Simulation summary

Within ωB97M-V//ωB97X-D3(BJ), SeO(OH)2⁻(g, loosely bound complex) → Se(OH)2⁻(g) + O(g) (remark: not checked against measurements) is found to have a D(0 K) of 5.19 eV.
Within ωB97M-V//ωB97X-D3(BJ), the gas-phase fragmentation reaction [SnH2(AsH3)]⁺ → [AsH3]⁺ + SnH2 (remark: not checked against measurements) is found to have a D(0 K) of 2.66 eV.
Within ωB97M-V//ωB97X-D3(BJ), RhO⁻ formation by gas-phase elimination of atomic I from RhOI⁻ (remark: not checked against measurements) is found to have a D(0 K) of 4.00 eV.
Within ωB97M-V//ωB97X-D3(BJ), the gas-phase dissociation RuMe4⁺ → RuMe3⁺ + CH3 (remark: not checked against measurements) is found to have a D(0 K) of 2.49 eV.
Within ωB97M-V//ωB97X-D3(BJ), the gas-phase dissociation Rh(hfac)(CO)⁺ → Rh(CO) + hfac⁺ (rearranged) (hfac: hexafluoroacetylacetonato) (remark: not checked against measurements) is found to have a D(0 K) of 5.20 eV.
Within ωB97M-V//ωB97X-D3(BJ), the gas-phase dissociation GaH2Ph⁻ → GaH2⁻ + Ph (remark: not checked against measurements) is found to have a D(0 K) of 2.89 eV.
Within ωB97M-V//ωB97X-D3(BJ), the gas-phase dissociation GeHEt⁻ → GeEt + H⁻ (remark: not checked against measurements) is found to have a D(0 K) of 2.89 eV.
Within ωB97M-V//ωB97X-D3(BJ), the gas-phase dissociation GaH3(SMe2)⁻ (in loosely held pieces) → GaH3⁻ + Me2S (remark: not checked against measurements; the ion is at best metastable; a dipole-bound anion wouldn't show in this basis) is found to have a D(0 K) of 0.27 eV.
the gas-phase dissociation SiH3(OCH2CF3)⁺ (in loosely held pieces) → SiH2(OCH2CF3) + H⁺ was studied in ωB97M-V//ωB97X-D3(BJ) (remark: not checked against measurements), where its D(0 K) equals 7.06 eV.
the gas-phase dissociation TaCl2(OH)⁺ → TaCl(OH) + Cl⁺ was studied in ωB97M-V//ωB97X-D3(BJ) (remark: not checked against measurements; a ground state's spin is unsure), where its D(0 K) equals 10.79 eV.
the reaction CH2OH⁺(g) → HOCH⁺(g) + H(g) (parent molecule: hydroxymethyl radical) was studied in ωB97M-V//ωB97X-D3(BJ) (remark: not checked against measurements), where its D(0 K) equals 4.83 eV.
Within ωB97M-V//ωB97X-D3(BJ), gas-phase bond cleavage in MnOBr⁻ yielding MnO + Br⁻ (remark: not checked against measurements) is found to have a D(0 K) of 2.65 eV.
gas-phase bond cleavage of the YS cation yielding Y + S⁺ was studied in ωB97M-V//ωB97X-D3(BJ) (remark: not checked against measurements; an atom's spin-orbit lowering may be too small), where its D(0 K) equals 9.27 eV.
the gas-phase dissociation C5Me5H⁺ → C9H13⁺ (SMILES CC1=C(C)C(C)=C(C)[CH]1) + CH3 (parent molecule: pentamethylcyclopentadiene) was studied in ωB97M-V//ωB97X-D3(BJ) (remark: not checked against measurements; a ground state's spin is unsure), where its D(0 K) equals 3.00 eV.
the gas-phase dissociation RhF6⁺ (in loosely held pieces) → RhF5 + F⁺ was studied in ωB97M-V//ωB97X-D3(BJ) (remark: not checked against measurements; far from the other functionals), where its D(0 K) equals 5.67 eV.
the dissociation of MoO2(NH2)⁺ into MoO2⁺ and NH2 in the gas phase was studied in ωB97M-V//ωB97X-D3(BJ) (remark: not checked against measurements), where its D(0 K) equals 4.21 eV.
Within ωB97M-V//ωB97X-D3(BJ), the dissociation of Mn(OAc)2⁺ into Mn(OAc)⁺ and OAc in the gas phase (remark: not checked against measurements) is found to have a D(0 K) of 3.80 eV.
Within ωB97M-V//ωB97X-D3(BJ), the gas-phase dissociation TiCl3(SMe)⁻ → TiCl3⁻ + SMe (remark: not checked against measurements; unsure, as CCSD(T) disagrees) is found to have a D(0 K) of 3.11 eV.
Within ωB97M-V//ωB97X-D3(BJ), the gas-phase dissociation InEt2Cl⁻ → InEt2⁻ + Cl (remark: not checked against measurements) is found to have a D(0 K) of 3.97 eV.
the gas-phase dissociation ZrCl4(NHMe2)⁺ (in loosely held pieces) → ZrCl4 + HNMe2⁺ was studied in ωB97M-V//ωB97X-D3(BJ) (remark: not checked against measurements), where its D(0 K) equals 0.39 eV.
the gas-phase dissociation CuCp(C2H4)⁻ (rearranged) → Cu(C2H4)⁻ (as loosely held pieces) + Cp was studied in ωB97M-V//ωB97X-D3(BJ) (remark: not checked against measurements; the ion is at best metastable; a dipole-bound anion wouldn't show in this basis), where its D(0 K) equals 2.60 eV.
Within ωB97M-V//ωB97X-D3(BJ), the gas-phase dissociation GaMe(OSiH3)⁻ → Ga(OSiH3) + CH3⁻ (remark: not checked against measurements) is found to have a D(0 K) of 2.43 eV.
Within ωB97M-V//ωB97X-D3(BJ), the gas-phase dissociation B(O)H⁺ → BO⁺ + H (remark: not checked against measurements) is found to have a D(0 K) of 4.72 eV.
the gas-phase dissociation ZrF4(SMe2)⁻ (in loosely held pieces) → ZrF3(SMe2) + F⁻ was studied in ωB97M-V//ωB97X-D3(BJ) (remark: not checked against measurements), where its D(0 K) equals 4.01 eV.